{"formula": "vanadium diarsenide", "sg": "#12", "case": "p-type carriers", "xc": "r2SCAN + SOC", "remark": "The undoped crystal's own electrons and holes change the coefficient by 10 μV/K or more up to 10²¹ per cm³ at 300 K, up to 10²¹ at 600 K and up to 10²¹ at 900 K, and the second set's often at heavier doping and lower temperature too. Those values, of which some even have their sign reversed, hang on the overlap, and on giving electrons and holes the same relaxation time. r2SCAN can close a real gap. HSE06 gives these bands no gap", "900 K Seebeck coefficient when doped to 1e+18 carriers per cubic centimeter [μV/K]": -15, "900 K Seebeck coefficient when doped to 1e+19 carriers per cubic centimeter [μV/K]": -15, "900 K Seebeck coefficient when doped to 1e+20 carriers per cubic centimeter [μV/K]": -9, "900 K Seebeck coefficient when doped to 1e+21 carriers per cubic centimeter [μV/K]": 48}
{"formula": "Ca2Pd3O8", "sg": "#166", "case": "absolute temperature 300 K", "xc": "r2SCAN meta-GGA", "phononic part of the thermal conductivity [W m⁻¹ K⁻¹]": 27, "κL (isotopically pure) [W m⁻¹ K⁻¹]": 28, "lattice contribution to the thermal conductivity with 100 nm grains [W m⁻¹ K⁻¹]": 13, "phonon thermal diffusivity [mm²/s]": 11, "volumetric heat capacity at constant volume [MJ/(m³ K)]": 2.40, "anharmonic phonon linewidth as a percentage of phonon frequency (weighted by heat capacity)": 0.56}
{"formula": "Sr2V3O8", "sg": "#12", "xc": "r2SCAN+U", "remark": "without LO-TO splitting", "ω_max(Γ) [cm^-1]": 717}
{"formula": "trirutile-type Al2TeO6", "case": "absolute temperature 300 K", "xc": "r2SCAN meta-GGA", "median heat-carrier MFP [nm]": 97, "median group velocity vg of the heat carriers [km s⁻¹]": 4.6, "median heat-carrier lifetime [ps]": 16}